First-principles data

Calculations on NaNCO in R3m, rhombohedral ((0001) biaxial strain, ε = -0.75%) with PBE0@PBE yield a computed E_g of 6.72 eV.